Calculated properties

PbScSe2I (I-4m2, no. 119); MACE-MPA-0 (machine-learned potential); min. optical phonon freq. at Γ (imag. as negative) 31.28 cm-1
WZrC2 (P-6m2, no. 187), +1% biaxial strain in the (0001) plane; PET-OMat-S (machine-learned potential); min. optical phonon freq. at Γ (imag. as negative) 133.8 cm-1
HfNF (F-43m); DFT (PBEsol); min. optical phonon freq. at Γ (imag. as negative) 257.9 cm-1; mean clamped-ion dielectric constant 5.936; orientationally averaged refractive index in the long-wavelength limit 2.437; extraordinary minus ordinary refractive index 0.000
SnZrSi2O8 (Pm, no. 6); SevenNet-l3i5 (machine-learned potential); min. optical phonon freq. at Γ (imag. as negative) -68.30 cm-1
LiAgCl2 (R-3m, no. 166), +1% uniaxial strain along [0001]; PBE+D3; min. optical phonon freq. at Γ (imag. as negative) 69.60 cm-1
SbAl5P3As3 (Cm, no. 8); GFN1-xTB (tight binding); min. optical phonon freq. at Γ (imag. as negative) 51.70 cm-1
Al2AsP (P3m1, no. 156), -1.5% biaxial strain in the (10-10) plane; DFT (PBE); min. optical phonon freq. at Γ (imag. as negative) 82.36 cm-1; mean clamped-ion dielectric constant 8.771
Cu2Se (R-3m, no. 166), on the lattice of Cu2S; DFT (PBEsol); min. optical phonon freq. at Γ (imag. as negative) -61.43 cm-1